Calculations on a Tc substitutional on Hf in baddeleyite-type HfO2 (charge +1, spin 1, about C1 symmetry, nucleus: O with 1 Tc at 2.06 Å and 3 Hf at 2.17 to 2.28 Å, 2.06 Å from the atom with the most spin) with r2SCAN on HSE06 geometries (remark: in a test radical the isotropic part was over 25% off the all-electron value) yield a Fermi contact hyperfine coupling a_iso of ¹⁷O of -3.87 MHz and an anisotropic part b of the ¹⁷O hyperfine interaction (A∥ = a_iso + 2b) of -3.14 MHz.
Calculations on a vacancy–Hf defect pair (v_O–Hf_Al) in alpha-Al2O3 (charge -1, spin 1, about C1 symmetry, nucleus: O with 4 Al at 1.85 to 2.08 Å, 3.24 Å from the atom with the most spin) with DD-PBE0 on HSE06 geometries (remark: the ground state is unsure) yield a Fermi contact hyperfine coupling a_iso of ¹⁷O of -19.5 MHz, an anisotropic part b of the ¹⁷O hyperfine interaction (A∥ = a_iso + 2b) of -2.89 MHz, a ¹⁷O CQ of 2.33 MHz and a site spin magnetisation (Voronoi-cell integration) of 0.055 electrons.